First-principles data

According to GGA-PBE, a thin (0001)-oriented layer of tantalum disilicide (TaSi2) (about 9 Å thick, with As for the outermost Si) has a workfunction of 4.42 eV.

At the GGA-PBEsol level, the (100) surface of Ga2AlNAs2 [Imm2] (5.6 Å film) shows a workfunction of 4.72 eV.

According to r2SCAN+rVV10, the (001) surface of NiAl5 [P2/m] (12.9 Å film) (remark: doubtful: the cells may differ in a second way, such as a distortion that only some of them made, so their differences needn't come from the stated change) has a workfunction of 4.14 eV.

At the GGA-PBEsol level, a Be-for-P substitution in a sheet of MnPTe3 (1 in 6) (remark: doubtful) shows a workfunction of 4.40 eV.